With detailed balance with unit sticking on rev-vdW-DF2, we obtain for I2 on aluminum-terminated D0₂₃-structured ZrAl$_3$(110) (remark: this method missed its lab check on binding energies; some starts fell apart, so it may be short-lived) a common logarithm of the desorption rate coefficient k$_{des}$ in s⁻¹ at 200 °C of -0.5, a common logarithm of the desorption rate coefficient k$_{des}$ in s⁻¹ at 300 °C of 2.3 and a common logarithm of the desorption rate coefficient k$_{des}$ in s⁻¹ at 400 °C of 4.1.
With PW6B95-D3(BJ)//ωB97X-D3(BJ) (ωB97X-V for some structures), we obtain for gas-phase CH₃CH₂I activation by RuCl₄ through oxidative addition to yield Ru(C₂H₅)Cl₄I (remark: the same calculation in ωB97M-V missed its lab check on transition metals' reaction enthalpies; a ground state's spin is unsure; spin-contaminated; a species has a lower, rearranged form; a species is a high-lying triplet, not what would really form) a H(products) − H(reactants) at 298 K of 68.0 kJ/mol.